## cuprous chromite in C2/m, no. 12, substitutional scandium impurity at the chromium site, sublattice concentration 1/8
PBE+U results
net spin moment of the cell: 3 μB
largest spin moment on one atom: 2.793 μB